SiC [P63mc], recoiling C atom, 4H polytype, on one of the polytype's inequivalent sites, bonded to 4 Si, 192-atom cell at 0 K, kicked about 3° off [000-1], 3° from pointing at a bonded neighbour, on a line that passes 0.1 Å from the Si atom 1.9 Å ahead; r2SCAN molecular dynamics; peak kinetic energy of the most energetic secondary recoil for a primary recoil of 35.7 eV: 21.6 eV; peak kinetic energy of the most energetic secondary recoil for a primary recoil of 42.8 eV: 26.7 eV; peak kinetic energy of the most energetic secondary recoil for a primary recoil of 51.4 eV: 33.1 eV; peak kinetic energy of the most energetic secondary recoil for a primary recoil of 61.6 eV: 40.5 eV; peak kinetic energy of the most energetic secondary recoil for a primary recoil of 74 eV: 49.9 eV; peak kinetic energy of the most energetic secondary recoil for a primary recoil of 88.7 eV: 61.0 eV